Computed values

Crystal  Space group  Method  Formation energy [eV/atom]
scandium indium nitride ScInN$_{2}$  R$\bar{3}$m, rhombohedral  r2SCAN  -1.03
lead zirconium titanium oxide Pb$_{2}$ZrTiO$_{6}$  Pmm2, orthorhombic  PW91  -2.49